Within optB88-vdW//r²SCAN+rVV10, the reaction [C5H6O2]H* + Ta(NMe2)5 → [C5H6O2]Ta(NMe2)4* + HNMe2 (Ta(NMe2)5 = pentakis(dimethylamido)tantalum) at a full inhibitor layer of acetylacetone (enol) (bound by Hacac → C5H7O2* + ½ H2; 2.5 per nm²) on clean Ru(0001) (surface cell area 1.57 nm²) (remark: not checked against measurements) is found to have a ΔE_rxn (separated reactants → adsorbed products) of -1.51 eV and an energy of the separated products relative to the separated reactants of -0.84 eV.
Within optB88-vdW//rev-vdW-DF2, decomposition of adsorbed MoO(OH)I2 to adsorbed MoOI2 and adsorbed OH on the Mo(321) surface (remark: this method puts whole depositions too far uphill; a bond is so stretched that an adsorbate may be little more than its pieces) is found to have a ΔE_rxn (species adsorbed separately) of -0.61 eV.